Calculated properties

Calculations on ThRhGe (Pnma) with DFT-PBEsol yield a density of 11.46 g/cm³ and a states at Fermi level of 0.59 per eV per atom.

With r2SCAN+rVV10, we obtain for VCrI₄ (Imma) a density of 5.22 g/cm³, an energy above competing phases of 13 meV/atom and a cohesive energy of 3.13 eV/atom.

Calculations on EuRbS₂ (R3̄m) with r2SCAN+rVV10 yield a density of 4.39 g/cm³, a cohesive energy of 4.20 eV/atom and a states at Fermi level of 0.66 per eV per atom.

Calculations on SnAuRb₂ (I4̄2m) with DFT-PBE yield a density of 4.13 g/cm³, an energy above competing phases of 25 meV/atom and a cohesive energy of 2.20 eV/atom.

Calculations on AlGd₆Sb₂ (P6̄2m) with DFT-PBE yield a density of 7.65 g/cm³, an energy above competing phases of -26 meV/atom, a cohesive energy of 4.13 eV/atom and a states at Fermi level of 1.10 per eV per atom.

With r2SCAN+rVV10, we obtain for BiAgCs₂ (Cmcm) a density of 5.67 g/cm³, an energy above competing phases of -6 meV/atom and a cohesive energy of 2.24 eV/atom.

Calculations on AlCoFe₃Ti₃ (R3m) with DFT-r2SCAN yield a density of 6.68 g/cm³, an energy above competing phases of 9 meV/atom and a cohesive energy of 4.89 eV/atom.

Calculations on Sn₂NiCoNb₂ (P4̄m2) with DFT-r2SCAN yield a density of 8.52 g/cm³, an energy above competing phases of 49 meV/atom, a cohesive energy of 5.04 eV/atom and a states at Fermi level of 0.63 per eV per atom.

Calculations on MnLiP (P4₂22) with DFT-r2SCAN yield a density of 3.20 g/cm³, an energy above competing phases of 30 meV/atom and a cohesive energy of 3.47 eV/atom. In the lab, MnLiP (MnLiP type, P4/nmm) shows a density of 3.05 g/cm³ (measured density).

With r2SCAN+U, we obtain for Li3AlMo2O6 (P1) a density of 4.88 g/cm³.

Calculations on PbF₃ (R3̄) with r2SCAN+rVV10 yield a density of 8.14 g/cm³ and a cohesive energy of 3.77 eV/atom.

With DFT-PBE, we obtain for CaCu2 (P6/mmm) a density of 4.67 g/cm³, an energy above competing phases of 30 meV/atom, a cohesive energy of 3.10 eV/atom and a states at Fermi level of 0.40 per eV per atom.